compound & symmetry & system & functional & remark & result \\
\hline
Mg$_{3}$Pt$_{12}$Ag & P4/mmm & Li$_\text{Mg}$ defect (site 1 of 2), 1 in 6 & DFT-PBEsol & - & density of states within about 0.4 eV of the Fermi energy 0.765 states/eV per atom \\
BaRuO$_{3}$ & P6$_{3}$mc & F$_\text{O}$ defect, 5.56% F & vdW-DF2 & doubtful: the cells may differ in a second way, such as a distortion that only some of them made, so their differences needn't come from the stated change & density of states within about 0.4 eV of the Fermi energy 0.550 states/eV per atom \\
Ti$_{3}$TaC$_{2}$N$_{2}$ & R-3m & vanadium dopant on a Ta site, 1 in 4 & MS-PBEl & - & density of states within about 0.4 eV of the Fermi energy 0.372 states/eV per atom \\
MoNi$_{8}$ & I4/mmm & - & DFT (r2SCAN) & - & density of states within about 0.4 eV of the Fermi energy 1.216 states/eV per atom \\
Au$_{4}$In$_{2}$SnSb & I4/mmm & Pb$_\text{Sn}$ defect, 1 in 4 & hybrid DFT (HSE06) & - & density of states within about 0.4 eV of the Fermi energy 0.352 states/eV per atom \\
Ca2Pd2In & C2/c & - & BEEF-vdW & - & density of states within about 0.4 eV of the Fermi energy 0.463 states/eV per atom \\
La$_{2}$PdAs & Cmcm & Pd$_\text{As}^{×}$ defect, 32-atom cell & DFT (r2SCAN) & - & density of states within about 0.4 eV of the Fermi energy 0.672 states/eV per atom \\
NpIr2Si2 & P4/nmm & - & TM & not the ground state & density of states within about 0.4 eV of the Fermi energy 1.019 states/eV per atom; electron spin polarization in an energy window around E$_{F}$ 50.32 %; largest on-site spin moment 3.431 Bohr magnetons \\
CsCl-type VRu & - & Hf$_\text{Ru}$ defect, 25% Hf & MS2 & - & density of states within about 0.4 eV of the Fermi energy 0.778 states/eV per atom \\
NbAlC & P4/nmm & - & vdW-DF3-opt2 & - & density of states within about 0.4 eV of the Fermi energy 0.461 states/eV per atom \\
TaNi$_{2}$Zn & P4/mmm & - & AM05 & - & density of states within about 0.4 eV of the Fermi energy 0.613 states/eV per atom \\
Cu$_{9}$Sn$_{2}$Sb & C2/m & Ag$_\text{Cu}$ defect (site 1 of 4), 1 in 36 & DFT-PBEsol & - & density of states within about 0.4 eV of the Fermi energy 0.293 states/eV per atom \\
Mg3IrZn8 & P3m1 & neutral Zn vacancy (site 3 of 4), 36-atom cell & r²SCAN+SOC & - & density of states within about 0.4 eV of the Fermi energy 0.241 states/eV per atom \\
Hf$_{4}$ZrSe$_{5}$Te$_{5}$ & P3m1 & - & r²SCAN+D3(BJ) & - & density of states within about 0.4 eV of the Fermi energy 0.202 states/eV per atom \\
TaNb9C5 & P3m1 & - & optB88-vdW & - & density of states within about 0.4 eV of the Fermi energy 0.486 states/eV per atom \\
Sc$_{3}$Ru$_{2}$Ir & P4/mmm & - & DFT-PBEsol & - & density of states within about 0.4 eV of the Fermi energy 0.689 states/eV per atom \\